Within r2SCAN+rVV10 on rescaled rev-vdW-DF2 geometries, one Ru atom filling a single Si vacancy in the top atomic layer of the Si-terminated (10-12) facet of NbSi2 (Ru moves off-site on relaxation) (remark: the same calculation in rev-vdW-DF2 missed its lab check on pure metals) is found to have an energy to replace one silicon atom with ruthenium using the elemental solids as reservoirs of 2.00 eV and an E_seg (vs. equivalent site 4.1 Å deep, negative when this site is preferred) of 0.04 eV. a single Al_Si defect 1.5 Å beneath the Si-terminated CoSi2(111) surface was studied in RPBE on rescaled rev-vdW-DF2 geometries (remark: the same calculation in rev-vdW-DF2 missed its lab check on pure metals; the thin clean slab is slightly more stable with its upper planes slid), where its energy to replace one silicon atom with aluminum using the elemental solids as reservoirs equals 0.18 eV and its E_seg (vs. equivalent site 6.1 Å deep, negative when this site is preferred) equals 0.07 eV. Within rev-vdW-DF2, Ta in place of one Si atom 4.5 Å below the Si-terminated hexagonal MoSi2(10-11) surface (remark: this method missed its lab check on pure metals) is found to have an energy to replace one silicon atom with tantalum using the elemental solids as reservoirs of 1.69 eV. Ag in place of one Mo atom 4.4 Å below the Mo(110) surface was studied in BEEF-vdW on rescaled rev-vdW-DF2 geometries (remark: the same calculation in rev-vdW-DF2 missed its lab check on pure metals), where its energy to replace one molybdenum atom with silver using the elemental solids as reservoirs equals 2.00 eV. one In atom filling a single Si vacancy 4.9 Å beneath the Ni/Si-terminated (111) facet of NiSi (axis convention b < a < c) was studied in BEEF-vdW on rescaled rev-vdW-DF2 geometries (remark: the same calculation in rev-vdW-DF2 missed its lab check on pure metals), where its reaction energy of In-for-Si substitution by InH3 gas, with 3/2 H2(g) and solid Si as by-products equals -0.70 eV. Within RPBE on rescaled rev-vdW-DF2 geometries, N in place of one Cu atom in the top plane of the Cu(100) surface (N relaxes off the site) (remark: the same calculation in rev-vdW-DF2 missed its lab check on pure metals) is found to have a reaction energy of N-for-Cu substitution by NH3 gas, with 3/2 H2(g) and solid Cu as by-products of 2.48 eV and an E_seg (vs. equivalent site 5.4 Å deep, negative when this site is preferred) of -1.29 eV. Within rev-vdW-DF2, substitutional Cl on the Ti site 4.2 Å below the Si-terminated C49-TiSi2(021) surface (axes a < c < b, Cl relaxes off the site) (remark: this method missed its lab check on pure metals; the real surface would probably be partly covered by its own adatoms) is found to have an E_sub (Cl from HCl(g) − ½H2(g), Ti to Ti(s)) of 6.04 eV. Within BEEF-vdW on rescaled rev-vdW-DF2 geometries, stepped Rh(211) with one Rh atom at a depth of 4.5 Å replaced by S (remark: the same calculation in rev-vdW-DF2 missed its lab check on pure metals; run without spin, though it may be magnetic) is found to have a S_Rh defect formation energy with chemical potentials from gas-phase H2S minus H2 for S and the elemental solid for Rh of 1.20 eV. Within BEEF-vdW on rescaled rev-vdW-DF2 geometries, Ti in place of one Si atom in the top plane of the Si-terminated Mo3Si(110) surface (remark: the same calculation in rev-vdW-DF2 missed its lab check on pure metals) is found to have an energy to replace one silicon atom with titanium using the elemental solids as reservoirs of 1.50 eV and an E_seg (vs. equivalent site 3.2 Å deep, negative when this site is preferred) of 0.43 eV. Na substituting for W in amorphous WN (mean of the per-site values) was studied in RPBE on r2SCAN geometries (remark: not checked against measurements; a learned potential made the glass), where its E_sub with μ_Na and μ_W set to the bulk elements equals 0.35 eV. Within BEEF-vdW on rescaled rev-vdW-DF2 geometries, Br in place of one Ta atom 4.6 Å below the Ta(110) surface (remark: the same calculation in rev-vdW-DF2 missed its lab check on pure metals) is found to have an E_sub (Br from HBr(g) − ½H2(g), Ta to Ta(s)) of 2.60 eV. Within rev-vdW-DF2, a single tungsten atom substituted into the ruthenium lattice 0.7 Å beneath the (10-10) face (remark: this method missed its lab check on pure metals) is found to have an energy to replace one ruthenium atom with tungsten using the elemental solids as reservoirs of -0.46 eV and an E_seg (vs. equivalent site 4.6 Å deep, negative when this site is preferred) of -0.20 eV.